[r²SCAN] oxygen interstitial defect in a-In-Zn-O, In/Zn = 2/1, net defect charge -1, oxygen forming bonds of 1.97 and 2.05 Å to zinc and 2.16 Å to indium (remark: a learned potential made the glass): QTAIM charge of that O atom = -0.97 e